Simulation summary

Within r2SCAN+rVV10, Cs2Ag2Cl5 (P4/mmm) is found to have a ρ of 4.11 g/cm^3, a ΔE vs. competing phases of 7 meV per atom, a cohesive energy of 3.06 eV/atom and a density of states at the Fermi energy of 0.23 per eV per atom.
TiCl2F (P42/mmc) was studied in r2SCAN+U, where its mean atomic volume equals 21.7 Å3/atom.
Within r²SCAN, ScMo2Sn6 (C222) is found to have a ρ of 8.50 g/cm^3, a cohesive energy of 3.85 eV/atom and a density of states at the Fermi energy of 0.459 per eV per atom.
Li7Co4O12 (C2) was studied in r2SCAN+U, where its ρ equals 4.16 g/cm^3 and its ΔE vs. competing phases equals 68 meV per atom.
CoPSe (cobalt phosphoselenide) (Pmn21) was studied in r2SCAN+rVV10, where its ΔH_f equals -0.48 eV/atom.
CaTiO3 (R3c) was studied in r²SCAN, where its magnetic moment equals 0.00 μB/atom.
TlCl2 (I41/a) was studied in rev-vdW-DF2, where its mean atomic volume equals 31.5 Å3/atom.
KBaLaI6 (P-31c) was studied in r²SCAN, where its ρ equals 3.88 g/cm^3, its ΔE vs. competing phases equals 53 meV per atom and its cohesive energy equals 3.42 eV/atom.